rMS-RPBEl gives CoTaTi (Fmmm) (biaxially strained by +4.5% in the (010) plane, cell otherwise fixed) a DOS within ~0.2 eV of EF of 1.226 states/eV per atom.

HSEsol+SOC gives ScCsH2P2O8 (P2_1/c) a calculated band-gap energy of 7.09 eV.

r2SCAN predicts that Al3Co3Nb2 (P4mm) (uniaxial [110] strain of +1.5%) has an a of 3.840 Å, a c-axis lattice parameter of 7.449 Å, a calculated density of 6.705 g cm⁻³, an avg. NN distance rNN of 2.559 Å, a minimum first-shell coordination distance d_min of Co of 2.464 Å and a maximum distance from Co to its first-shell neighbors of 2.748 Å.

HSE06 gives Ru3Zr3Si2Ge (P-62m) (P-62m configuration, 42% heteroatomic pairs) a calculated band-gap energy of 0.00 eV.

PBEsol predicts that CoTaZrSi2 (I-4m2) has a net magnetization of 0.31 μB per atom.

PBEsol+D3(BJ) gives Al3In3P2As4 (P3m1) ((0001) in-plane biaxial strain of -0.75%) a calculated band-gap energy of 0.70 eV.

HSE06 predicts that Ni2Te (Cmcm) (using the Ni2Se cell parameters) has a DOS within ~0.2 eV of EF of 0.543 states/eV per atom.

SevenNet-l3i5 (machine-learned potential) predicts that PdNiYb2Sb2 (P-4m2) (using the Yb2PdPtSb2 cell parameters) has a Hill-averaged shear modulus GH of 19.20 GPa, a VRH-averaged elastic modulus E of 51.31 GPa, an elastic tensor component C11 of 80.77 GPa, an elastic tensor component C12 of 43.09 GPa, an elastic tensor component C13 of 34.08 GPa and an elastic tensor component C33 of 87.21 GPa.

r2SCAN predicts that Sn2GePb5 (Imm2) has a ΔEf of 0.17 eV per atom.

PBEsol predicts that AlZn3Sr2 (P-6m2) (biaxially strained by +2% in the (11-20) plane, cell otherwise fixed) (remark: doubtful) has a total energy per atom referenced to zero strain of 5.128 meV/atom.

HSE06 predicts that FeLuGe2 (Cmcm) ((001) in-plane biaxial strain of -1.5%) (remark: doubtful: the k-mesh, or the interpolation on it, may be too coarse) has a DOS within ~0.2 eV of EF of 0.553 states/eV per atom.

PET-OMat-S (machine-learned potential) gives AlHfGe (Cmcm) a ΔEf of -0.45 eV per atom.